Simulation summary

Crystal, Space group, System, Theory, Remark, Result
ZrSiO4, I41/amd, "Al on Si's site next to a vacancy of O, charge 0, spin 1/2, about Cs symmetry, nucleus: O with 1 Al at 1.71 Å and 2 Zr at 2.12 to 2.14 Å, 1.71 Å from the atom with the most spin", DD-PBE0 on HSE06 geometries, "the sign means little, as η is near 1", quadrupole coupling eQVzz/h of ¹⁷O -2.33 MHz
anatase titanium dioxide, "I4_1/amd, no. 141", "Ni at the Ti position (Ni_Ti), net magnetization 1 μB (q = +1), 0 μB (q = 0)", r2SCAN meta-GGA, the same atoms are lower as another defect; from an extrapolated curve; such values missed their lab check, "relaxation energy (charge +1, from the geometry of charge 0) 0.80 eV; Huang Rhys factor (charge +1, from the geometry of charge 0) 20"
clean (11-20) surface of InN, -, "reaction Ga(C2H5)3(g) → Ga(C2H5)2* + C2H5* (dissociative adsorption; Ga(C2H5)2 goes to the N atom and C2H5 to the In atom) at two bonded surface atoms (bare In and bare N), 1.40 nm² supercell", r2SCAN+rVV10, -, Ga-N distance at the transition state (a bond that the reaction forms) 1.97 Å; C-In distance at the transition state (a bond that the reaction forms) 2.39 Å; Ga-C distance at the transition state (a bond that the reaction breaks) 2.29 Å; lower bound on the transition state's imaginary frequency 43 cm-1
non-crystalline In–Ga–Zn oxide with [In]:[Ga]:[Zn] = 10:1:1, -, "O atom (bonded to 3 In and 1 Ga; 2.85 Å from the defect) at interstitial H (charge -1; as a hydroxyl; nearest metals In at 2.5 Å, In at 2.7 Å, In at 2.8 Å, Ga at 2.8 Å and Ga at 2.9 Å)", r2SCAN meta-GGA, "not checked against measurements; a learned potential made the glass; it may ionize in a larger cell; metals trap two of the electrons, and in HSE06 such forms are almost never as stable as charge +1; without the cell's charged background, about 0.2 eV higher per unit of positive charge; with the core hole its sign may differ", initial-state O 1s binding-energy shift (relative to its element's mean in the defect-free film) -0.55 eV; initial-state O 1s binding-energy shift (relative to the same atom without the defect) -0.59 eV
Si2N2O, -, "recoiling Si atom, sinoite structure, axes c < b < a, bonded to 3 N and 1 O, 200-atom cell at 0 K, kicked along [0.4 -1 0.14], 32° from pointing at a bonded neighbour, on a line that passes 0.5 Å from the Si atom 3.0 Å ahead, one trajectory after a recoil of 56.3 eV", r2SCAN molecular dynamics, -, time of the highest potential energy 55.3 fs; distance of the struck atom from its site (at the highest potential energy) 2.62 Å; closest N-N approach in the cell 1.93 Å; closest N-O approach in the cell 1.99 Å; closest N-Si approach in the cell 1.21 Å; closest O-O approach in the cell 2.13 Å
iridium (Ir), "Fm-3m, no. 225", "rhenium atoms randomly occupying iridium lattice sites, 12.0 for every 100 atomic sites of the perfect crystal", DFT (PBEsol), -, "root-mean-square displacement of the atoms from their lattice sites 0.03 Å; largest principal strain against the perfect crystal at equal volume (in any cell, uncertain by up to 2 points) 0.1 %"
"Si(100)-(2×1), with one Br on each dimer atom", -, "Mo atom (in Cl2MoO2; bonded to 2 O and 2 Cl, and to Br of the surface) of reacted MoO2Cl2 (turned into BrCl2MoO2 (with Br from the slab, on Si)), coverage 0.85 per nm²", r2SCAN ΔSCF on r2SCAN+rVV10 geometries, not checked against measurements; other products may be lower; less sure for a transition metal in a compound, initial-state part of the Mo 3d5/2 shift (relative to Mo bonded to 2 O and 2 Cl in gaseous MoO2Cl2) 0.55 eV
amorphous-phase HfOF2, -, "reaction Hf* + 4 F* + 3 C2H6(g) → Hf vacancy + HfF(C2H5)3(g) + 3 HF(g) at a top Hf atom (originally bonded to 6 F), 1.39 nm² supercell", HSE06-D3(BJ)//r2SCAN+rVV10, r2SCAN+rVV10 missed its lab check on which materials etch; one site of one small amorphous model, overall reaction energy per atom removed 9.68 eV
Ni2Al3, P-3m1, "B migration by the interstitial mechanism, at rest B takes a site of Ni and pushes that atom out, in the fastest direction, within the (001) plane, under 1 bar each of B2H6 and H2, as if the solution stayed dilute and no compound formed", RPBE + harmonic transition-state theory on rescaled r2SCAN geometries and vibrations, "not checked against measurements; the lowest interstitial has a host atom off its site, which may take a high barrier to reach; in the undisturbed crystal it would dissolve less, bind to vacancies more strongly and perhaps move faster; reaching this path from the most stable site may cost more", log10 of the permeability in atoms/(m s) (100 °C) -3.4; log10 of the permeability in atoms/(m s) (400 °C) 10.6
amorphous Ga-Zn oxide (Ga:Zn = 1:1), -, "O atom (bonded to 2 Ga and 1 Zn at 1.84 to 2.00 Å), defect-free, quenched sample 5", r2SCAN with semicore states, such values missed their lab check; a learned potential made the glass, quadrupole coupling C_Q of ¹⁷O 4.33 MHz
a 5-atom Ta cluster on bare GaN(10-10), -, "lowest form found, unreacted with the surface", DFT (PBEsol), "the same calculation in r2SCAN+rVV10 missed its lab check; the intact adatom is only metastable; a larger cell may hold a lower, longer shape; rests on an intact structure that is metastable against reacting with the surface", binding energy per atom against isolated adatoms (positive if bound) 0.50 eV; energy to detach one atom as an isolated adatom 0.65 eV
"(2×1)-reconstructed Ge(100) surface with one Ge–SH and one Ge–H per dimer, all Ge–SH on the same side of the row", -, "surface S atom (bonded to Ge, and to Zn of the adsorbate; 0.1 Å below the adsorbate-free surface's top heavy atom) beside the adsorbed product of the step S-H* + ZnEt2 → S-ZnEt* + C2H6, adsorbed at a surface density of 0.78 × 10¹⁴ per cm²", PBEsol ΔSCF on r2SCAN+rVV10 geometries, "its lab check passed, but had no case like this; the product may have lower forms", "core-level S 2p3/2 binding energy (from the vacuum level of the adsorbate-free surface, calibrated to one measured line) 166.12 eV"
amorphous In-Ga-Zn oxide (In:Ga:Zn = 4:1:1), -, "In atom (bonded to 5 O; 3.15 Å from the defect) at an O vacancy holding one H (charge -1; as H on metal; the missing O was bonded to 4 In; nearest metals In at 1.8 Å, In at 2.1 Å, In at 2.5 Å, In at 2.5 Å and Ga at 3.4 Å)", HSE06 on r2SCAN geometries, "such values missed their lab check, which had only other elements; a learned potential made the glass; it may ionize in a larger cell; metals trap two of the electrons, and in HSE06 such forms are almost never as stable as charge +1", quadrupole coupling C_Q of ¹¹⁵In 281 MHz
wurtzite aluminum nitride, "P6_3mc, no. 186", "Ga-S pair (Ga_Al–S_N), charge +1, atom: S with 3 Al at 2.20 to 2.26 Å and 1 Ga at 2.23 Å, part of the defect", HSE06 ΔSCF on r2SCAN geometries, "such values missed their lab check, which had only other elements", core-level S 2p binding-energy shift (relative to S on N's site at charge +1) -0.01 eV
adsorbate-free bixbyite In2O3(111), -, "etch step *In + *OH + HF(g) → *In-F + H2O(g) (HF turning OH into H2O; once the site has reacted with 1 HF), cell area 1.78 nm²", r2SCAN+rVV10, not checked against measurements, "adsorption energy before reaction (negative if bound) -1.21 eV; reaction energy (from the separated reactants to the separated products) -0.17 eV; reaction energy (from the separated reactants to the adsorbed products, before desorption) -0.59 eV; desorption energy of the gaseous product 0.42 eV"
initial TS of Ge–N bond breaking in GeF3–NHGe(OH)3 (cluster model of oxidised GeN_x surface) by HCl in aqueous solution, -, "3 further explicit waters, etchant at 1 mol/L, its parts already together, associative path; at this point: Ge-Cl forms", ωB97M-V/SMD//B3LYP-D4, -, Ge-N Wiberg bond order (bond to the leaving group) 0.91; intrinsic atomic orbital charge on the central Ge 1.89 e; intrinsic atomic orbital charge on the leaving N -1.08 e; Ge-Cl Wiberg bond order (forming bond) 0.09
amorphous InZnO_x (In/Zn = 1/5), -, "Zn atom (bonded to 4 O; 2.64 Å from the defect) at interstitial H (charge -1; as a hydroxyl; nearest metals Zn at 2.4 Å, Zn at 2.4 Å, Zn at 2.5 Å, Zn at 2.6 Å and Zn at 2.6 Å)", HSE06 on r2SCAN geometries, "such values missed their lab check; a learned potential made the glass; it may ionize in a larger cell; metals trap two of the electrons, and in HSE06 such forms are almost never as stable as charge +1; includes a lasting rearrangement of the glass; the sign means little, as η is near 1", quadrupole coupling C_Q of ⁶⁷Zn 21.7 MHz
the gas-phase protolysis SiBr4 + PH3 → PH2SiBr3 + HBr, -, -, PW6B95-D3(BJ)//ωB97X-D3(BJ), the same calculation in ωB97M-V missed its lab check on activation energies, "activation enthalpy at 298 K (from separated reactants, singlet path) 137.9 kJ/mol"
bare β-Ga2O3(010), -, "Cl atom (in Cl3Ti; bonded to Ti) of the adsorbed product of the step TiCl4 → TiCl3* + Cl*, coverage 0.73 per nm²", r2SCAN on r2SCAN+rVV10 geometries, "the surface is metastable, as it has a lower form; the product may have lower forms", "Bader charge of Cl (ground state) -0.50 e; Bader charge of Cl (with the core hole, counting its charge) 0.13 e; adsorbate's gain of Bader electrons with the core hole (which overstates the charge transfer) 0.33"
non-crystalline In–Ga–Zn oxide with [In]:[Ga]:[Zn] = 1:3:2, -, "Zn atom (bonded to 4 O; to 5 O without the defect; 2.38 Å from the defect) at an O vacancy (charge +2; the missing O was bonded to 1 In, 2 Ga and 1 Zn; nearest metals In at 2.0 Å, Ga at 2.3 Å, Zn at 2.4 Å, Ga at 2.4 Å and In at 2.7 Å)", r2SCAN meta-GGA, such values missed their lab check; a learned potential made the glass; includes a lasting rearrangement of the glass, quadrupole coupling C_Q of ⁶⁷Zn 28.1 MHz; field-gradient asymmetry η 0.39
Sc(NO3)(OH)(H2O)4⁺ (aq), -, "distorted pentagonal bipyramidal, singlet, ligand bound by 2 O; ligand, in any protonation state: nitrate", B3LYP-D4/C-PCM with no outer waters, -, bond length from Sc to the ligand's O 2.297 Å; bond length from Sc to hydroxide 1.913 Å; shortest bond length from Sc to water 2.205 Å; longest bond length from Sc to water 2.240 Å
reaction Ta((CH3)3CN)(HN(CH3)2)N* → Ta((CH3)3CN)N* + HN(CH3)2* on N-terminated ε-TaN(10-11), -, -, harmonic transition-state theory on rev-vdW-DF2, "this method missed its lab check on barriers; the barrier may be far too high, as the path may not begin at the reactant's lowest pose; the saddle is mainly another motion than the bond's breaking", "log10 of the forward rate constant in s⁻¹ (200 °C) 1.2; log10 of the forward rate constant in s⁻¹ (300 °C) 3.3; log10 of the forward rate constant in s⁻¹ (400 °C) 4.8; log10 of the backward rate constant in s⁻¹ (300 °C, per site at unit coverages) 2.2"
Ge in place of one Ti atom in the top plane of the Si/Ti-terminated C54-TiSi2(131) surface, -, axes a < b < c, RPBE on rescaled rev-vdW-DF2 geometries, the same calculation in rev-vdW-DF2 missed its lab check on pure metals, "substitution energy (Ge taken from solid Ge, Ti returned to solid Ti) 1.19 eV; segregation energy (from the like site 4.6 Å deep, negative if this site is favored) -2.66 eV"
V_O containing one H in amorphous Ga_1Sn_2Zn_4O_x, -, avg. over sites, HSE06 (relaxed in HSE06), "a learned potential made the glass; not checked against measurements; leaves out levels buried in the valence band, so may be too shallow; some of its traps are shallow in r2SCAN, and may ionise in a larger cell", filled Kohn-Sham defect level relative to the conduction band minimum (charge -1) -1.22 eV
Be, P63/mmc, "in shear on (10-10) along [-12-10], other stresses relaxed", DFT (PBEsol), -, true shear stress (at 15.3% shear strain) 14.2 GPa; true shear stress (at 17.5% shear strain) 13.7 GPa; true shear stress (at 21% shear strain) 1.04 GPa
3C-SiC (F-43m) with O on 3.12% of the C sites (1.5×10²¹ cm⁻³), -, "periodic array of neutral dopants, at the undoped r2SCAN lattice, lowest competing form, site symmetry -43m", r2SCAN meta-GGA, not checked against measurements, energy relative to the preferred form with site symmetry 3m 0.04 eV; mean nearest-neighbor distance of O 2.015 Å; displacement of O from the lattice site 0.00 Å
hydrolytic cleavage of the silicon–germanium bond of the SiGe model compound SiH2(GeH3)-GeH3 by H2O in an aqueous medium, -, "4 additional explicit water molecules, pure water, direct pathway without an adduct", ωB97M-V/SMD//B3LYP-D4, this method missed its lab check, "Gibbs energy of the reactant complex relative to the separated reactants (25 °C) 22.0 kJ/mol; Gibbs energy of the first transition state relative to the separated reactants (Si-O forms, Si-Ge breaks and H transfer, 25 °C) 119.2 kJ/mol; Gibbs energy of the intermediate relative to the separated reactants (with the bond broken and a new group on the center, 25 °C) 96.8 kJ/mol; Gibbs energy of the second transition state relative to the separated reactants (2 H transfers, 25 °C) 105.9 kJ/mol; Gibbs energy of the product complex relative to the separated reactants (25 °C) -27.8 kJ/mol"
(10-14) MgCl2, -, "reaction Mg* + 2 Cl* + dmpe(g) → Mg vacancy + MgCl2(dmpe)(g) (dmpe = 1,2-bis(dimethylphosphino)ethane) at a top Mg atom (originally bonded to 5 Cl), 1.56 nm² supercell", HSE06-D3(BJ)//r2SCAN+rVV10, not checked against measurements, overall reaction energy per atom removed 1.52 eV
polar Pca2₁ phase of HfO2 with 6.25 cat.% Ti, -, "(001) film, 0% biaxial strain, Hf30Ti2O64 SQS cell, homogeneous polarization switching with polar and spacer layers interchanged", r2SCAN meta-GGA, not checked against measurements, "switching barrier 34.0 meV per formula unit; energy of the reversed state relative to the start, with the dopants left in place 0.0 meV per formula unit; spontaneous polarization (half the charge switched along c) 51.2 μC/cm²"
non-crystalline In–Ga–Zn oxide with [In]:[Ga]:[Zn] = 1:4:1, -, "O atom (bonded to 3 Ga and 1 Zn; 3.50 Å from the defect) at interstitial H (charge +1; as a hydroxyl; nearest metals Zn at 2.5 Å, Ga at 2.5 Å, Ga at 2.6 Å, Zn at 2.6 Å and Ga at 2.7 Å)", LAK on r2SCAN geometries, such values missed their lab check; a learned potential made the glass, quadrupole coupling C_Q of ¹⁷O -3.24 MHz
H interstitial near the nitrided SiO2–4H-SiC(11-20) interface, -, "site in a-SiO2 at 2.3 Å from interface no. 1, bound to 1 N in the +1 state and to 1 Si in the -1 state", r2SCAN meta-GGA, one site in one model; shallow levels aren't counted; its depth differs with its charge, stable charge with the Fermi level at the VBM of 4H-SiC 1 e; stable charge with the Fermi level at the CBM of 4H-SiC -1 e
zinc-blende gallium arsenide, -, "Fe at an interstitial site (Fe_i), charge +1, spin 3/2, about C3v symmetry, nucleus: As with 4 Ga at 2.47 to 2.49 Å and 1 Fe at 2.88 Å, 2.88 Å from the atom with the most spin, mean of 3 alike", PBEsol on HSE06 geometries, the isotropic part lacks core polarization; in a test radical the isotropic part was over 25% off the all-electron value, isotropic ⁷⁵As hyperfine coupling a 27.8 MHz; axial ⁷⁵As hyperfine coupling b (A∥ = a + 2b) -2.22 MHz